First-principles data

When the monoclinic Cd$_{2}$HgSe$_{2}$Te (010) surface (Cm) (8.8 Å thick film) is calculated with r²SCAN, the surface energy γ is 0.2 J/m2. When the rhombohedral TiCoAl$_{2}$ (11$\bar{2}$0) surface (R$\bar{3}$m) (8.3 Å thick film) is calculated with r²SCAN+rVV10 (remark: doubtful: it includes the strain energy of another functional's geometry), the surface energy γ is 1.7 J/m2. When the hexagonal CsMo$_{3}$S$_{3}$ (0001) surface (P6$_{3}$/m) (8.8 Å thick film) is calculated with r²SCAN, the surface energy γ is 0.9 J/m2. We ran MACE-MPA-0 (machine-learned potential) on the hexagonal VMo$_{2}$CrN$_{4}$ (11$\bar{2}$0) surface (P$\bar{6}$m2) (6.9 Å thick film) and found that its surface energy γ is 2.0 J/m2.